1. monoclinic ordered Ge0.5Si0.5O2 (Cc), neutral Ge vacancy defect (Vac_{Ge}) (site 1 of 2), 24-atom cell, from the pure elements: GGA-PBE defect formation energy 11.6 eV
2. monoclinic ordered Ge1.5Si1.5N4 (C2), neutral Ge vacancy defect (Vac_{Ge}) (site 2 of 2), 28-atom cell, from the pure elements: GGA-PBEsol defect formation energy 8.4 eV
3. zinc-blende GaP (F-43m), neutral Ga interstitial, 32-atom cell, P-rich: GGA-PBE defect formation energy 4.6 eV
4. hexagonal Al2CuAgO4 (P-6m2), neutral Cu antisite on the Al site (Cu_{Al}), 32-atom cell, from the pure elements: PET-OMat-S (machine-learned potential) defect formation energy 6.4 eV
5. PtPdSi (I-4m2), neutral Pt-on-Si antisite, 24-atom cell, from the pure elements: GGA-PBEsol defect formation energy 3.4 eV
6. rutile TiO2 (P42/mnm), neutral Ti vacancy, 24-atom cell, O-rich: SevenNet-l3i5+D3(BJ) (machine-learned potential) (remark: doubtful) defect formation energy 5.5 eV
7. tetragonal Ti2Na2Sb2O (I4/mmm), neutral Sb self-interstitial (Sb_{i}), 35-atom cell, from the pure elements: GGA-PBE (remark: doubtful: it includes the strain energy of another functional's geometry) defect formation energy 3.4 eV
8. monoclinic ordered Ta0.25Nb0.75P (C2), neutral Nb vacancy defect (Vac_{Nb}) (site 2 of 2), 32-atom cell, from the pure elements: SevenNet-l3i5 (machine-learned potential) defect formation energy 2.9 eV
9. cubic Al16Co7Zr6 (Fm-3m), neutral Co vacancy defect (Vac_{Co}) (site 1 of 2), 29-atom cell, from the pure elements: SevenNet-0 (machine-learned potential) defect formation energy 1.4 eV
10. trigonal ordered CuIn0.5Ga0.5O2 (P-3m1), neutral O self-interstitial (O_{i}), 32-atom cell, from the pure elements: LDA (remark: doubtful: it includes the strain energy of another functional's geometry) defect formation energy -0.7 eV
11. MgZn2S3 (P3m1), neutral Zn vacancy (site 2 of 2), 24-atom cell, from the pure elements: SevenNet-l3i5 (machine-learned potential) defect formation energy 4.3 eV
12. orthorhombic W2C (Pbcn), neutral C vacancy defect (Vac_{C}), 24-atom cell, W-rich: GGA-PBE defect formation energy 0.3 eV
13. trigonal NbHfS4 (P-3m1), neutral S vacancy defect (Vac_{S}) (next to 3 Hf), 24-atom cell, from the pure elements: r2SCAN+D3(BJ) defect formation energy 4.4 eV
14. tetragonal ordered ZnS0.5Se0.5 (P-4m2), neutral Zn vacancy defect (Vac_{Zn}), under +3% of biaxial strain in the (001) plane, 32-atom cell, from the pure elements: PET-OMat-S (machine-learned potential) defect formation energy 3.6 eV
15. cubic ordered HgTe0.25S0.75 (P-43m), neutral Hg vacancy defect (Vac_{Hg}), 32-atom cell, from the pure elements: LAK (remark: doubtful: it includes the strain energy of another functional's geometry) defect formation energy 0.9 eV
16. tetragonal Cr2ZnO4 (I41/amd), neutral O vacancy defect (Vac_{O}), 28-atom cell, from the pure elements: r²SCAN defect formation energy 5.3 eV
17. HfZrC2 (P4/nmm), neutral Zr-on-Hf antisite, 32-atom cell, from the pure elements: PET-OMat-S (machine-learned potential) defect formation energy 0.2 eV
18. orthorhombic Cu2CsBr3 (Cmcm), neutral Cs vacancy defect (Vac_{Cs}), 24-atom cell, from the pure elements: LDA (remark: doubtful: it includes the strain energy of another functional's geometry) defect formation energy 4.0 eV
19. tetragonal SnInAg6 (P4/mmm), neutral Ag vacancy defect (Vac_{Ag}) (next to 8 Ag, 2 In and 2 Sn), 32-atom cell, from the pure elements: GGA-PBE (remark: doubtful: it includes the strain energy of another functional's geometry) defect formation energy 0.3 eV
20. trigonal ordered Sn0.5Ge0.25Si0.25 (P3m1), neutral Sn antisite on the Ge site (Sn_{Ge}) (next to 1 Si and 3 Sn), 32-atom cell, from the pure elements: PET-OMat-S (machine-learned potential) defect formation energy 0.3 eV
21. tetragonal ordered NaAlSi0.5Ge0.5 (P4mm), neutral Na vacancy defect (Vac_{Na}) (next to 4 Al, 1 Ge, 4 Na and 4 Si), 24-atom cell, from the pure elements: LDA (remark: doubtful: it includes the strain energy of another functional's geometry) defect formation energy 1.1 eV
22. monoclinic ordered SnGe0.5Si1.5N4 (Pm), neutral Ge antisite on the Sn site (Ge_{Sn}) (site 1 of 2), 28-atom cell, from the pure elements: SevenNet-0 (machine-learned potential) defect formation energy -1.3 eV
23. hexagonal ordered Mo0.5W0.5S2 (P-6m2), neutral W vacancy defect (Vac_{W}), 24-atom cell, from the pure elements: rSCAN (remark: doubtful: it includes the strain energy of another functional's geometry) defect formation energy 6.6 eV
24. Co3Ni3P2As4 (Cm), neutral Ni-on-As antisite (site 3 of 4), 24-atom cell, from the pure elements: MACE-MPA-0 (machine-learned potential) defect formation energy 1.3 eV